Computed values

formula	symmetry	case	method	result
GeTiO3	R-3	2D sheet, 2 layers	GLLB-SC	mean electron mass 8.44 electron masses
(11-20) ordered Mg0.5Cd0.5Te surface	P3m1	9.3 Å film	HSE06@PBE	theoretical band gap 2.67 eV